First-principles data

V3CrMo in Cmcm by DFT-r2SCAN (remark: doubtful) → mean distance to the closest neighbouring atom 2.548 Å
SrCu3Ag2 in Imm2 by DFT-PBEsol → heat of formation 0.05 eV per atom
BaYCa2Pt in P4/mmm by r2SCAN-L → atomic volume 36.9 Å^3/atom
HgZnS2 in Pna2_1 by Stillinger-Weber (force field) (remark: without LO-TO splitting) → highest optical phonon frequency at Γ 443 cm^-1
LaCr2Si2C in P4/mmm, +0.5% uniaxial strain along [001] by SevenNet-0 (machine-learned potential) → softest optical mode frequency at q = 0 (negative if unstable) 101.6 cm^-1
V4GeSiN2 in P-6m2 by N12 → heat of formation -0.85 eV per atom
Cd4ZnTe5 in R3m by WC → harmonic mean of the directional hole effective masses 0.165 m₀
GeBi2Te4 in R-3m, +1.5% uniaxial strain along [1-100], other dimensions held by rVV10 → strain energy per atom 1.674 meV/atom, uniaxial stress (tension positive) 1.038 GPa
ZnCu4S4Te in I-4 by vdW-DF-cx (remark: doubtful: it includes the strain energy of another functional's geometry) → heat of formation -0.29 eV per atom
Ga2SeS in P3m1, +1.5% uniaxial strain along [1-100] by r2SCAN+D4 → atomic volume 23.3 Å^3/atom
ZnCu7 in Fm-3m by PBEsol+SOC → theoretical electronic band gap 0.00 eV
CsMgAgO2 in Cmme by optPBE-vdW → harmonic mean of the directional hole effective masses 0.742 m₀